* ordered MgNi5As1.5P0.5 in C2, under biaxial strain of +3% in the (010) plane: DFT (r2SCAN) longest Ni–X distance (X = first-shell neighbor) 2.721 Å, out-of-plane strain normal to (010) -3.337 %
* Pd6MnNiS8 in P2/m, -0.5% uniaxial deformation along [100]: DFT (r2SCAN) longest Ni–X distance (X = first-shell neighbor) 2.204 Å, mean ε_trans 0.168 %